Simulation summary

When the reaction Si-O + HCl → Si-Cl + H-O of one molecule with one Si-O bond in Si40O40N18C10H14 model of amorphous SiOCN with 11 at.% hydrogen (one representative site, d(Si–O) = 1.6 Å, ∠Si–O–Si = 142°, attacked Si bound to 4 O, leaving O to 2 Si) is calculated with r2SCAN on r2SCAN+rVV10 geometries (remark: not checked against measurements; the glass is a bond-switching model), the energy of the pre-reaction complex relative to the gas-phase molecule and the bare glass is 0.06 eV.

When the reaction Na-O + NH3 → Na-NH2 + H-O of one molecule with one Na-O bond in a-Na2Si2O5 (one 2.2 Å Na–O bond picked for a low transition state and a low product, attacked Na bonded to 3 O, leaving O bonded to 1 Si and 2 Na at 87° and 145° to the bond) is calculated with PBE0-D3(BJ) on r2SCAN+rVV10 geometries (remark: not checked against measurements; a learned potential made the glass; other bonds change too; the search is unsure in glasses with a metal; includes a lasting rearrangement of the glass), the energy of the pre-reaction complex relative to the gas-phase molecule and the bare glass is -0.64 eV.

We ran PBE0-D3(BJ) on r2SCAN+rVV10 geometries on the reaction Zn-O + CH3OH → Zn-OCH3 + H-O of one molecule with one Zn-O bond in a-InGaZnO4 (one representative 1.99 Å bond forming angles of 101°, 105° and 132° at O, with 5 O ligands on the attacked Zn and 3 Zn and 1 Ga on the leaving O) (remark: not checked against measurements; a learned potential made the glass; other bonds change too; the search is unsure in glasses with a metal) and found that its energy of the pre-reaction complex relative to the gas-phase molecule and the bare glass is 3.51 eV.

When the reaction Se-Se + CH3OH → Se-OCH3 + H-Se of one molecule with one Se-Se bond in a-GeSe2 (one 2.34 Å bond taken as representative, with the attacked Se bonded to 1 Se and 1 Ge and the leaving Se bonded to 1 Se and 1 Ge at an angle of 98° to the bond) is calculated with r2SCAN+rVV10 (remark: not checked against measurements; a learned potential made the glass; counted from a lower form of the glass), the energy of the pre-reaction complex relative to the gas-phase molecule and the bare glass is -0.55 eV.